Simulation summary

A Cl atom (bonded to In, and to In of the surface) of intact adsorbed InCl3 on amorphous InGaZnO4 with 6.9 OH per nm² (coverage 0.86 per nm²) was studied in PBEsol ΔSCF on r2SCAN+rVV10 geometries (remark: not checked against measurements; one small patch, and a learned potential made the glass; the surface is metastable, as it has a lower form; partly dissociated, with a bond stretched by over 18%; a bond of the surface opens), where its Cl 2p3/2 core-level shift with respect to In-bound Cl in gaseous InCl3 equals -2.39 eV.